Computed values

CF adsorbed on bare W(110), coverage 0.88 per nm², intact by rev-vdW-DF2 → shortest bond from adsorbate C to surface W 2.09 Å